Computed values

interstitial O in amorphous In-Zn oxide (In:Zn = 1:2), at a site where it rests at charge 0 as a peroxide ion, with O bonded to Zn at 2.00 Å, Zn at 2.07 Å, In at 2.24 Å, and O bonded to In at 2.19 Å, In at 2.51 Å, Fermi level at the conduction band minimum, against ½O2
functional: HISS
remark: a learned potential made the glass; not checked against measurements, and a related check on crystals missed; a single hole may be bound too weakly; one site in one model; a lower form of another sort isn't counted
formation energy (charge -1): 0.08 eV

breakdown of CCHCHCHCHCO already adsorbed on rhodium (111) into CHCHCHCHC* and CO*
functional: r2SCAN+rVV10//rev-vdW-DF2
remark: the same calculation in rev-vdW-DF2 missed its lab check; the slab's lower magnetic state isn't used
activation barrier from the adsorbed reactant: 0.85 eV

monoclinic HfO2(010) between W(110) electrodes with 5.6 more O per nm², W atom (bonded to 2 O at 2.18 to 2.35 Å and 7 W at 2.59 to 3.15 Å; 2.7 Å from the defect's centre; in the electrode's outer plane) at a W vacancy (in the electrode's outer plane) in a stack
functional: PBEsol ΔSCF on r2SCAN geometries
remark: atoms' shifts narrowly missed their lab check; one small model of the interface
core-level W 4f7/2 binding energy (from the Fermi level, calibrated to one measured line): 31.41 eV
core-level W 4f binding-energy shift (relative to the mean line inside the electrode without the defect): 0.27 eV
initial-state part of the W 4f shift (relative to the mean line inside the electrode without the defect): 0.53 eV
final-state (screening) part of the W 4f shift (relative to the mean line inside the electrode without the defect): -0.26 eV

m-zirconium(IV) oxide, fluorine in an interstitial position neighboring hydrogen in an interstitial position, charge +1, spin 1/2, about C1 symmetry, nucleus: F with 2 O at 2.14 to 2.31 Å and 3 Zr at 2.25 to 2.47 Å, part of the defect, 2.14 Å from the atom with the most spin
functional: DD-PBE0 on HSE06 geometries
isotropic ¹⁹F hyperfine coupling a: 304 MHz
axial ¹⁹F hyperfine coupling b (A∥ = a + 2b): 153 MHz
net spin on the atom (in its Voronoi cell): 0.078 electrons